Calculated properties

Cu6SnWSe4S4 (Imm2), +1.6% biaxial strain in the (010) plane / r2SCAN+SOC / elastic strain energy 3.288 meV per atom / average in-plane stress (σ<sub>xx</sub> + σ<sub>yy</sub>)/2 (tensile > 0) 1.546 GPa
Zn<sub>2</sub>BeMgTe<sub>4</sub> (R3m), (10-10)-plane biaxial strain: -2.4%, cell clamped out of plane / MACE-MPA-0 (machine-learned potential) / elastic strain energy 12.65 meV per atom / average in-plane stress (σ<sub>xx</sub> + σ<sub>yy</sub>)/2 (tensile > 0) -3.040 GPa
Zn<sub>2</sub>Cd<sub>6</sub>SSe<sub>7</sub> (P3m1), biaxially strained by +3% in the (0001) plane / MACE-MPA-0 (machine-learned potential) / elastic strain energy 11.97 meV per atom / average in-plane stress (σ<sub>xx</sub> + σ<sub>yy</sub>)/2 (tensile > 0) 2.209 GPa
Al<sub>5</sub>GaP<sub>5</sub>As (Cm), biaxially strained by +2% in the (001) plane / r2SCAN+D3(BJ) / elastic strain energy 9.657 meV per atom / average in-plane stress (σ<sub>xx</sub> + σ<sub>yy</sub>)/2 (tensile > 0) 3.672 GPa
infinite-layer CuSrO<sub>2</sub> (P4/mmm), biaxially strained by +0.8% in the (001) plane / PET-OMAD-S (machine-learned potential) / elastic strain energy 1.790 meV per atom / average in-plane stress (σ<sub>xx</sub> + σ<sub>yy</sub>)/2 (tensile > 0) 2.744 GPa
NiCoTe<sub>2</sub>O<sub>2</sub> (P4mm), biaxially strained by +1.2% in the (001) plane / PBEsol (remark: doubtful) / elastic strain energy 2.852 meV per atom
Pt<sub>2</sub>Rb<sub>3</sub>KH<sub>4</sub> (P-4m2), [100] axis strained uniaxially by -0.8% / PET-MAD-S 1.6 (machine-learned potential) / elastic strain energy 0.129 meV per atom / uniaxial normal stress (compression negative) -0.225 GPa
β-cristobalite SiO2 (I-42d), +1% uniaxial strain along [100] / Tersoff (force field) / elastic strain energy 0.366 meV per atom / uniaxial normal stress (compression negative) 0.752 GPa
AgYSSe (Cmm2), [010] axis strained uniaxially by +1.5% / vdW-DF-cx / elastic strain energy 1.381 meV per atom / uniaxial normal stress (compression negative) 1.324 GPa
GaCdCuS<sub>3</sub> (Cm), biaxially strained by -1.5% in the (001) plane / PBEsol / elastic strain energy 2.788 meV per atom / average in-plane stress (σ<sub>xx</sub> + σ<sub>yy</sub>)/2 (tensile > 0) -1.484 GPa
ZnHgCd<sub>2</sub>Se<sub>4</sub> (Cm), biaxially strained by -0.8% in the (001) plane / PET-OMat-S (machine-learned potential) / elastic strain energy 0.690 meV per atom / average in-plane stress (σ<sub>xx</sub> + σ<sub>yy</sub>)/2 (tensile > 0) -0.489 GPa
zircon-type ZrSiO<sub>4</sub>, biaxially strained by +1% in the (110) plane / rigid-ion Morse (force field) / elastic strain energy 2.363 meV per atom / average in-plane stress (σ<sub>xx</sub> + σ<sub>yy</sub>)/2 (tensile > 0) 3.423 GPa
SnWMoS6 (Cm), -1% uniaxial strain along [010] / SCAN+rVV10 / elastic strain energy 1.272 meV per atom / uniaxial normal stress (compression negative) -2.028 GPa
InScN<sub>2</sub> (P4/nmm), biaxially strained by -0.75% in the (001) plane / PBEsol / elastic strain energy 1.607 meV per atom / average in-plane stress (σ<sub>xx</sub> + σ<sub>yy</sub>)/2 (tensile > 0) -2.753 GPa
GeSi<sub>3</sub> (P-6m2), (0001)-plane biaxial strain: -3%, cell clamped out of plane / PBEsol / elastic strain energy 28.05 meV per atom / average in-plane stress (σ<sub>xx</sub> + σ<sub>yy</sub>)/2 (tensile > 0) -7.733 GPa
BiOsBa<sub>2</sub>O<sub>6</sub> (R-3), [1-100] axis strained uniaxially by -0.75% / r2SCAN+D3(BJ) (remark: not the ground state; doubtful: the cells may differ in a second way, such as a distortion that only some of them made, so their differences needn't come from the stated change) / elastic strain energy 0.177 meV per atom / uniaxial normal stress (compression negative) 0.713 GPa